According to r²SCAN, NiAs-type titanium monoantimonide has a bulk elastic modulus of 95 GPa.

At the r²SCAN level, Ca₂RhC₂ (P3̄m1) shows a bulk elastic modulus of 78 GPa.

According to r²SCAN, Y5Ir2Bi (I4/mcm) has a bulk elastic modulus of 61 GPa.

According to r2SCAN+rVV10, CaBi₃S₆ (P2₁/m) has a bulk elastic modulus of 44 GPa.

At the r2SCAN+U level, Ca₂TiVO₆ (P2₁/c) shows a bulk elastic modulus of 190 GPa.

At the r²SCAN level, YMg₂Cu₃ (P6₃/mmc) shows a bulk elastic modulus of 72 GPa.

According to r²SCAN, Y₂MgPd₉ (P4/mmm) has a bulk elastic modulus of 138 GPa.

According to r²SCAN, ScMg₁₆Al₁₂ (I4̄3m) has a bulk elastic modulus of 56 GPa.